Calculations on NiAs-type BeTe (P63/mmc) with SCAN yield a volume of 19.1 Å³ per atom.